compound, symmetry, method, volume [Å³ per atom]
Pt4NiGe5, P3m1, DFT (PBE), 18